Computed values

When CrWN2 in P-3m1, no. 164 is calculated with DFT-r2SCAN (remark: doubtful: it includes the strain energy of another functional's geometry), the energy of formation is -0.4 eV/atom.
When Ga2Sc3YN6 in Pmm2, no. 25 is calculated with PET-MAD-S 1.6+D3(BJ) (machine-learned potential), the energy of formation is -1.5 eV/atom.
We ran DFT-PBE on Cd3Ni3Te4 in Pm, no. 6 (remark: doubtful: it includes the strain energy of another functional's geometry) and found that its energy of formation is -0.1 eV/atom.
When Pb6C5Ge in P3m1, no. 156 is calculated with r2SCAN+rVV10 (remark: doubtful: it includes the strain energy of another functional's geometry), the energy of formation is 1.3 eV/atom.
When Ga6P2AsSb3 in Pmm2, no. 25 is calculated with PET-OMAD-S (machine-learned potential), the energy of formation is -0.2 eV/atom.
We ran BLYP on Sn6Cu5Au in C2/m, no. 12 (remark: doubtful: it includes the strain energy of another functional's geometry) and found that its energy of formation is 0.2 eV/atom.
When Al10MoNb in P312, no. 149 is calculated with DFT-PBEsol, the energy of formation is -0.2 eV/atom.
When CoCrLi2P2 in P-4m2, no. 115 is calculated with WC, the energy of formation is -0.6 eV/atom.
When Mo3Si3C5 in Cm, no. 8 is calculated with DFT-PBEsol, the energy of formation is 0.3 eV/atom.
When VCuNaO4 in Cmcm, no. 63 is calculated with DFT-PBEsol, the energy of formation is -1.7 eV/atom.
We ran SevenNet-0 (machine-learned potential) on ScInN2 in P3m1, no. 156 and found that its energy of formation is -0.8 eV/atom.
We ran DFT-r2SCAN on AgKO in I4/mmm, no. 139 (remark: doubtful: it includes the strain energy of another functional's geometry) and found that its energy of formation is -0.9 eV/atom.
When W2Pb3O9 in R-3c, no. 167 is calculated with DFT-PBE (remark: doubtful: it includes the strain energy of another functional's geometry), the energy of formation is -1.7 eV/atom.
When Sc2Os3Co2B4 in Pbam is calculated with DFT-PBE, the energy of formation is -0.5 eV/atom.
We ran PET-OMat-S (machine-learned potential) on LiRb2SbI6 in Fm-3m, no. 225 and found that its energy of formation is -1.1 eV/atom.
When Y2SiGeO7 in Cm is calculated with DFT-r2SCAN, the energy of formation is -3.2 eV/atom.
We ran DFT-PBE on monoclinic TcO2 and found that its energy of formation is -1.4 eV/atom. In experiments on TcO2 (P21/c), the formation enthalpy is -433.3 kJ/mol (298 K).
When AlScN2 in Pmmn, no. 59 is calculated with PET-OMat-S (machine-learned potential), the energy of formation is -1.5 eV/atom.
When SbB5N6 in P-6m2, no. 187 is calculated with optB88-vdW (remark: doubtful: it includes the strain energy of another functional's geometry), the energy of formation is 0.5 eV/atom.
We ran revPBE+D3(BJ) on corundum-type In2O3 (remark: doubtful: it includes the strain energy of another functional's geometry) and found that its energy of formation is -1.5 eV/atom. In the lab, In2O3 (R-3c) shows a formation enthalpy of -925.92 kJ/mol (α, 298 K).
We ran DFT-PBE on WS3 in P4/nmm, no. 129 and found that its energy of formation is -0.1 eV/atom.
When PbHgSe2 in P3m1, no. 156 is calculated with WC, the energy of formation is -0.2 eV/atom.
We ran DFT-r2SCAN on InAlCdTe4 in I-4, no. 82 and found that its energy of formation is -0.5 eV/atom.
We ran DFT-PBE on Hg2Ag2Cl3Br in Pmm2, no. 25 and found that its energy of formation is -0.4 eV/atom.